Calculated properties

crystal; space group; functional; result; measured
K2OS2Ti; P21/c; r2SCAN+rVV10; "density ρ 2.26 g/cm³; cohesive energy of the solid 4.64 eV per atom"; -
In2Ga4O9; P-3c1; r²SCAN; "density ρ 6.77 g/cm³; decomposition energy (negative if stable) 49 meV/atom; cohesive energy of the solid 4.71 eV per atom"; -
Al4GeO8; P-4m2; r²SCAN; "density ρ 4.27 g/cm³; cohesive energy of the solid 6.10 eV per atom"; Al4GeO8 (phase not stated): density 3.63 g/cm³
BiInTe2; R3m; r²SCAN; "density ρ 6.75 g/cm³; decomposition energy (negative if stable) 100 meV/atom; cohesive energy of the solid 2.56 eV per atom"; -